Formula & Space group & Case & Theory & Remark & Result \\
\hline
cesium manganese iron oxide CsMnFeO6 & P312, no. 149 & - & r²SCAN & - & total magnetic moment per atom 0.44 μ_B/atom \\
Sr4BiBr5 & C2/m & - & mBEEF & - & cell volume per atom 39.9 A^3/atom \\
GaZn3Ir2Fe4Ru2Ti4 & Fmm2, no. 42 & - & r²SCAN & doubtful & total magnetic moment per atom 0.39 μ_B/atom \\
intermetallic InBi & P4/nmm, no. 129 & (110) biaxial strain, ε = +1.6% & r²SCAN & - & elastic strain energy 2.119 meV per atom; mean in-plane normal stress in the tension-positive convention 0.658 GPa \\
intermetallic PtPdCo3 & Imm2, no. 44 & - & MACE-MPA-0 (machine-learned potential) & - & cell volume per atom 13.1 A^3/atom \\
gadolinium telluride GdTe2 & P4/nmm, no. 129 & under uniaxial strain of +1% in the [001] direction & PBEsol & - & total magnetic moment per atom 2.30 μ_B/atom \\
AuTi4C2As & P-6m2, no. 187 & - & SOGGA11 & - & mean density of states in a window of roughly ±0.2 eV centred on E_F 0.752 states/eV per atom \\
intermetallic Hf3TiFe2 & Amm2, no. 38 & using the Hf3TiRu2 cell parameters & BLYP & - & total magnetic moment per atom 0.22 μ_B/atom \\
rubidium potassium zinc selenide RbKZnSe & F-43m, no. 216 & - & HSE06 & - & calculated band gap 2.40 eV \\
lead tin cadmium telluride Pb3Sn2CdTe6 & C2/m, no. 12 & pressurized to 0.5 GPa & PBEsol & - & cell volume per atom 31.2 A^3/atom \\
MgRb2IBr3 & Immm, no. 71 & pressurized to 1.5 GPa & MGGAC & - & calculated band gap 4.92 eV \\
lead strontium calcium selenide Pb2SrCaSe4 & P2/m, no. 10 & - & HSE06 & - & cell volume per atom 29.2 A^3/atom \\
tungsten molybdenum telluride WMoTe4 & Cmm2, no. 35 & - & rev-vdW-DF2 & - & calculated minimum vertical band gap 1.057 eV \\
PbSrK2Si2O7 & P3, no. 143 & using the K2SrPbGe2O7 cell parameters & HSE06 & - & calculated band gap 4.63 eV \\
lithium uranium iron antimonide LiUFe4Sb4 & Cmmm, no. 65 & - & TASK & - & total magnetic moment per atom 1.32 μ_B/atom \\
tantalum tungsten sulfide TaW2S6 & Cm, no. 8 & +1.6% uniaxial deformation along [010], cell otherwise fixed & r²SCAN+D3(BJ) & - & mean density of states in a window of roughly ±0.2 eV centred on E_F 0.274 states/eV per atom; elastic strain energy 3.234 meV per atom; σ_uniaxial (tensile > 0) 3.680 GPa \\